Calculated properties

We ran AMSET without the carriers' screening of phonons (r2SCAN's bands fitted to HSE06's, with spin-orbit coupling) on KGeSb in R-3m and found that its relative contribution of polar optical phonons to electron scattering in the pure crystal at room temperature is 90 %, its n-type power factor anisotropy at room temperature (AMSET, best-axis peak over worst-axis value at the same doping) is 2.8, its AMSET-calculated best-axis power factor (PF) at room temperature, maximized over electron concentration is 49.6 μW/(cm K²), its AMSET n-type conductivity at room temperature for n = 10¹⁹ cm⁻³ is 301 S/cm and its μe (n = 10¹⁹ cm⁻³, 300 K, AMSET) is 188 cm²/Vs.
When cubic BaSnO3 is calculated with AMSET (r2SCAN's bands fitted to HSE06's, with spin-orbit coupling), the relative contribution of polar optical phonons to electron scattering in the pure crystal at room temperature is 97 %, the n-type power factor anisotropy at room temperature (AMSET, best-axis peak over worst-axis value at the same doping) is 1.0, the AMSET-calculated best-axis power factor (PF) at room temperature, maximized over electron concentration is 2.9 μW/(cm K²), the AMSET n-type conductivity at room temperature for n = 10¹⁹ cm⁻³ is 318 S/cm and the μe (n = 10¹⁹ cm⁻³, 300 K, AMSET) is 198 cm²/Vs.
We ran AMSET without the carriers' screening of phonons (r2SCAN's bands fitted to HSE06's, with spin-orbit coupling) on InAlSb2 in I-42d (temperature: 300, bands: hse06, carriers: electrons, doping: 19) and found that its relative contribution of polar optical phonons to electron scattering in the pure crystal at room temperature is 90 %, its electron POP scattering rate at room temperature (undoped crystal) is 4.3 per ps and its n-type Seebeck coefficient S (10¹⁹ cm⁻³, 300 K, AMSET) is -141 uV/K.
When Sr2Mg2Sb3 in C2/m is calculated with AMSET without the carriers' screening of phonons (r2SCAN's bands fitted to HSE06's, with spin-orbit coupling), the relative contribution of polar optical phonons to electron scattering in the pure crystal at room temperature is 95 %, the n-type power factor anisotropy at room temperature (AMSET, best-axis peak over worst-axis value at the same doping) is 7.9, the AMSET-calculated best-axis power factor (PF) at room temperature, maximized over electron concentration is 9.6 μW/(cm K²), the AMSET n-type conductivity at room temperature for n = 10¹⁹ cm⁻³ is 61 S/cm and the μe (n = 10¹⁹ cm⁻³, 300 K, AMSET) is 38 cm²/Vs.